- Zn3Ge7P6 in I-43m, cubic: r2SCAN meta-GGA mass density 4.48 g/cm^3, formation energy ΔEcp relative to the most competing phases 7 meV atom⁻¹, cohesive energy Ec 3.45 eV/atom
- CaNb2O6 in P21/c, monoclinic: r2SCAN meta-GGA mass density 4.78 g/cm^3, cohesive energy Ec 6.66 eV/atom [expt.: CaNb2O6 (orthorhombic, Pbcn): density 4.78 g/cm³ (single crystal, X-ray density, X-ray diffraction)]
- Cu4Sn3Sb in P3m1, trigonal: r2SCAN+rVV10 mass density 8.08 g/cm^3, cohesive energy Ec 3.68 eV/atom, electronic density of states at the Fermi level N(EF) 0.352 per eV per atom
- Ba2NF in R-3m, rhombohedral: r2SCAN+rVV10 mass density 5.68 g/cm^3, formation energy ΔEcp relative to the most competing phases -16 meV atom⁻¹, cohesive energy Ec 4.56 eV/atom
- NaSi in C2/c, monoclinic: r2SCAN+rVV10 mass density 1.83 g/cm^3, formation energy ΔEcp relative to the most competing phases -62 meV atom⁻¹, cohesive energy Ec 3.04 eV/atom
- Mg2Pt7Au in P4/mmm, tetragonal: r2SCAN meta-GGA mass density 17.36 g/cm^3, formation energy ΔEcp relative to the most competing phases 22 meV atom⁻¹, cohesive energy Ec 5.15 eV/atom, electronic density of states at the Fermi level N(EF) 0.85 per eV per atom
- tolovkite (IrSbS) in P213: r2SCAN+rVV10 mass density 10.35 g/cm^3, formation energy ΔEcp relative to the most competing phases -118 meV atom⁻¹, cohesive energy Ec 5.05 eV/atom [expt.: density 10.5 g/cm³ (tolovkite)]
- Ba5Sr2O5(O2)2 in I4/mmm: r2SCAN meta-GGA mass density 5.60 g/cm^3, formation energy ΔEcp relative to the most competing phases 36 meV atom⁻¹, cohesive energy Ec 4.98 eV/atom